Simulation summary

Q: What does r²SCAN give for Sr2CuIn7 (P-4m2, #115)?
A: The wavelength of the dip in R(λ) is 520 nm and the reflectance at the dip minimum is 58 %.